DFT results

According to DFT-PBEsol, β-Ag2Te [P21/c, no. 14] (+0.8% biaxial strain in the (010) plane) (remark: doubtful) has an average DOS within approximately ±0.4 eV of the Fermi level of 0.092 states/eV per atom.
According to DFT (LDA), Co8Si3Ge [Pm] (no spin) has an average DOS within approximately ±0.4 eV of the Fermi level of 1.077 states/eV per atom.
At the DFT (LDA) level, AuPdSn2 [P-31m] (on the lattice of AuCuSn2) (remark: doubtful) shows an average DOS within approximately ±0.4 eV of the Fermi level of 0.404 states/eV per atom.
According to DFT-PBEsol, TiPt7Si5Ge3 [Pm, no. 6] (+0.75% uniaxial strain along [100]) has an average DOS within approximately ±0.4 eV of the Fermi level of 0.404 states/eV per atom, an elastic strain energy of 0.339 meV atom⁻¹ and a σ_uniaxial (tensile > 0) of 0.984 GPa.
At the DFT-r2SCAN level, Hf2Ti3Mo3N8 [Pm, no. 6] shows an average DOS within approximately ±0.4 eV of the Fermi level of 0.351 states/eV per atom.
According to DFT-PBEsol, PtPdNi2Si4 [Pm, no. 6] (+2.4% biaxial strain in the (100) plane, other dimensions held) has an average DOS within approximately ±0.4 eV of the Fermi level of 0.304 states/eV per atom, an elastic strain energy of 18.43 meV atom⁻¹ and a mean in-plane stress σ∥ (positive = tensile) of 8.674 GPa.
At the r2SCAN+D3(BJ) level, NbMo3S8 [Pmm2, no. 25] (+3% shear strain between [100] and [001]) shows an average DOS within approximately ±0.4 eV of the Fermi level of 0.223 states/eV per atom, an elastic strain energy of 4.087 meV atom⁻¹ and a σ_shear of 2.413 GPa.
According to LAK, Sb2PCl [P3m1, no. 156] (remark: doubtful) has an average DOS within approximately ±0.4 eV of the Fermi level of 0.327 states/eV per atom.
At the DFT (LDA) level, Ti2GeSi3 [P2/c, no. 13] (-1% biaxial strain in the (001) plane) shows an average DOS within approximately ±0.4 eV of the Fermi level of 0.355 states/eV per atom.
According to DFT-PBEsol, ZrTaNbN3 [Amm2] (-0.75% uniaxial strain along [100]) has an average DOS within approximately ±0.4 eV of the Fermi level of 0.322 states/eV per atom, an elastic strain energy of 1.139 meV atom⁻¹ and a σ_uniaxial (tensile > 0) of -4.031 GPa.
At the vdW-DF2 level, WMo [Cmmm, no. 65] shows an average DOS within approximately ±0.4 eV of the Fermi level of 0.630 states/eV per atom.
According to DFT (LDA), MoSTe [P3m1, no. 156] has an average DOS within approximately ±0.4 eV of the Fermi level of 0.112 states/eV per atom.
At the RPBE level, Fe3Co4Ni2Si3 [P-3m1] shows an average DOS within approximately ±0.4 eV of the Fermi level of 0.823 states/eV per atom, a DOS spin polarization near EF of -48.75 % and a highest spin moment of any atom of 2.893 Bohr magnetons.
At the DFT-PBEsol level, InAgO [Cmme, no. 67] (at 15 GPa) shows an average DOS within approximately ±0.4 eV of the Fermi level of 0.156 states/eV per atom.
According to PBE+D3(BJ), W3VS7Se [P3m1, no. 156] (+1.2% biaxial strain in the (0001) plane) has an average DOS within approximately ±0.4 eV of the Fermi level of 0.174 states/eV per atom, a DOS spin polarization near EF of -24.96 %, a highest spin moment of any atom of 0.689 Bohr magnetons, an elastic strain energy of 4.096 meV atom⁻¹ and a mean in-plane stress σ∥ (positive = tensile) of 3.204 GPa.
At the DFT-PBE level, Ti7Ag3Al4 [P4mm, no. 99] (on the lattice of Ti7Cu3Al4) shows an average DOS within approximately ±0.4 eV of the Fermi level of 0.941 states/eV per atom.
At the DFT (LDA) level, WMo6CrN8 [Pm, no. 6] (+1% biaxial strain in the (001) plane) shows an average DOS within approximately ±0.4 eV of the Fermi level of 0.466 states/eV per atom, an elastic strain energy of 4.408 meV atom⁻¹ and a mean in-plane stress σ∥ (positive = tensile) of 7.515 GPa.
According to DFT-PBEsol, Zr3O [R32] (+2.25% shear strain between [0001] and [1-100]) has an average DOS within approximately ±0.4 eV of the Fermi level of 0.639 states/eV per atom, an elastic strain energy of 2.156 meV atom⁻¹ and a σ_shear of 1.706 GPa.
At the RPBE level, Fe2IrPd [P4/mmm, no. 123] (+0.8% biaxial strain in the (001) plane) (remark: doubtful: the average over energy may be far from the value at the Fermi level itself, and can even change the other way) shows an average DOS within approximately ±0.4 eV of the Fermi level of 0.751 states/eV per atom.
According to DFT-r2SCAN, La3Ti2AlO9 [P4/mmm, no. 123] has an average DOS within approximately ±0.4 eV of the Fermi level of 0.321 states/eV per atom.
According to DFT-PBE, Ni2CuPb [P3m1, no. 156] has an average DOS within approximately ±0.4 eV of the Fermi level of 0.655 states/eV per atom.
At the DFT-PBE level, Zr8CN7 [C2/m] (+3.6% uniaxial strain along [100]) shows an average DOS within approximately ±0.4 eV of the Fermi level of 0.312 states/eV per atom, an elastic strain energy of 16.28 meV atom⁻¹ and a σ_uniaxial (tensile > 0) of 11.99 GPa.
At the DFT-PBEsol level, MnFeNi2 [Imm2] (+1.5% biaxial strain in the (001) plane) shows an average DOS within approximately ±0.4 eV of the Fermi level of 1.375 states/eV per atom, a highest spin moment of any atom of 2.329 Bohr magnetons, an elastic strain energy of 4.150 meV atom⁻¹ and a mean in-plane stress σ∥ (positive = tensile) of 3.906 GPa.
According to DFT-PBE, Sc12MnCoTe4 [P-62m, no. 189] (at 2 GPa) has an average DOS within approximately ±0.4 eV of the Fermi level of 0.996 states/eV per atom.